Calculations on randomly distributed substitutional In on Cu sites in copper (Fm-3m) (5.8 defects per 100 lattice sites, static lattice, directionally averaged) with LDA + Kubo-Greenwood on PBEsol geometries yield a residual electrical resistivity of 3.7 μΩ·cm and a specific residual resistivity of the defects ρ0/c of 0.64 μΩ cm per % of sites.